Task: estimate the DFT (PBEsol) result for the band of the O-H stretch of hydrogen-bonded OH bonded to Si (mixed with the O-H stretch of weakly hydrogen-bonded OH bonded to Si; the higher in wavenumber of 2 such; one mode per cell) at the reacting site before the step O-H* + O-Si(nPr)Cl2* → (O)2Si(nPr)Cl* + HCl (earlier: Si(nPr)Cl3 binds at O-H and loses Cl as HCl) on a-SiO2 with 4.1 surface OH sites per nm² (slab model with a cell area of 1.5 nm²) (remark: one small patch, and a learned potential made the glass).
Answer: mean bond distance of the stretching bonds 0.981 Å